First-principles data

compound; case; theory; remark; result
amorphous SiO2 surface with an OH density of 4.1 nm⁻²; "MoO2Cl2 adsorbed on a full inhibitor layer of phenylphosphonic acid (bound by PhPO3H2 + OH* → PC6H6O3* + H2O; 3.4 per nm²), 1.45 nm² surface unit cell, gas-phase pressure of 10 Pa"; transition-state theory on optB88-vdW//r²SCAN+rVV10; "not checked against measurements; one patch of a glass that a learned potential made; the slab has a lower form; with estimated vibrations"; log10 θ_eq of the intact molecule at 400 °C, neglecting reactions -5.8
clean Ru(0001) surface; "H2O adsorbed on a full inhibitor layer of isopropanol (bound by iPrOH → C3H7O* + ½ H2; 3.8 per nm²), 1.57 nm² surface unit cell, gas-phase pressure of 10 Pa"; transition-state theory on r²SCAN+rVV10; "this method missed its lab check on layers' densities and losses; includes a rearrangement of the surface"; log10 θ_eq of the intact molecule at 250 °C, neglecting reactions -6.7
amorphous HfO2 surface with an OH density of 6.7 nm⁻²; "methoxo(methyl)bis(methylcyclopentadienyl)hafnium adsorbed on a full inhibitor layer of ethanol (bound by EtOH + OH* → C2H5O* + H2O; 5.9 per nm²), less one molecule per cell,, 1.19 nm² surface unit cell, gas-phase pressure of 10 Pa"; transition-state theory on optB88-vdW//r²SCAN+rVV10; "not checked against measurements; one patch of a glass that a learned potential made; with estimated vibrations"; log10 θ_eq of the intact molecule at 250 °C, neglecting reactions -3.9
clean TiN(100) surface; tris(cyclopentadienyl)lanthanum adsorbed, 1.16 nm² surface unit cell, gas-phase pressure of 10 Pa; transition-state theory on rev-vdW-DF2//r²SCAN+rVV10; not checked against measurements; log10 θ_eq of the intact molecule at 250 °C, neglecting reactions -5.6